* YGeTe4 (space group Cmc21): r2SCAN+rVV10 electrons per atom (filled shells, Te 5p) 4.2, band centre from the Fermi level (filled shells, Te 5p) -2.23 eV
* ZrCu2P2 (space group P-3m1): r²SCAN states at the Fermi level per eV per atom of its element (Zr 4d) 0.26, states at the Fermi level per eV per atom of its element (Cu 3d) 0.045, states at the Fermi level per eV per atom of its element (P 3p) 0.084
* ScLaGe2O7 (space group C2): r²SCAN elastic constant (C44) 56.6 GPa, elastic constant (C55) 72.3 GPa, elastic constant (C66) 46.4 GPa, elastic constant (C15) -1.5 GPa, elastic constant (C25) 39.2 GPa, elastic constant (C35) 18.8 GPa
* GaS2H (space group Pna21): r2SCAN shifted to the HSE06 gap onset of direct absorption at 1 per μm 3.91 eV, calculated onset above band gap 0.12 eV, onset of direct absorption at 10 per μm 4.45 eV, direct absorption at 589 nm 0.00 per μm, efficiency of an ideal solar cell 0.5 μm thick by direct absorption 0.1 %
* RuNb2Si2 (space group C2/m): r²SCAN interband ε2 (3 eV) 16, interband ε2 (5 eV) 10
* CuPdRhSb (space group F-43m): r²SCAN nearest neighbours (Pd–Cu) 2.70 Å, nearest neighbours (Rh–Cu) 2.70 Å, nearest neighbours (Rh–Sb) 2.70 Å
* SbNS (space group P21/c): r2SCAN+rVV10 gap slope with pressure -297 meV/GPa, calculated gap slope with log volume 1.91 eV, calculated least direct gap slope with log volume -0.96 eV, hydrostatic bulk modulus 6.4 GPa
* Ce4Te3S4 (space group C2/m): r2SCAN+rVV10 calculated least direct gap 0.62 eV, calculated band gap with spin-orbit coupling 0.57 eV
* Ga4Ni5V (space group P4/mmm): r²SCAN mean field temperature 204 K, Curie Weiss temperature 204 K, magnon bandwidth 113 meV
* Cr2In3NaCl9 (space group C2/m): r2SCAN+U+rVV10 shifted to the HSE06 gap refractive index at long wavelengths 2.75, electronic permittivity 7.58, refractive index at 589 nm 1.90, birefringence at long wavelengths 1.290, birefringence at 589 nm 0.938, onset of direct absorption at 1 per μm 0.54 eV
* GaAgSiS4 (space group I-4): r²SCAN electron density of states mass 0.31 m_e, effective density of conduction states at 300 K 4.4e+18 per cm³, distance to the next conduction band 0.72 eV, hole mass 2.4 m_e, hole density of states mass 8.0 m_e, effective density of valence states at 300 K 5.7e+20 per cm³
* VPuF6 (space group P-1): r2SCAN+U electron mass (at 9° from a) 7.4 m_e, electron mass (at 8° from [011]) 18 m_e